clean Si(001)-(2×1) surface, band of the symmetric N-H stretch of NH2 bonded to Si (one mode per cell) at the reacting site after the step NH3(g) → NH2* + H* (at the two atoms of one dimer (bare Si and bare Si)), 2.4 nm² cell by DFT (PBEsol) (remark: the product may have lower forms) → harmonic wavenumber 3430 cm-1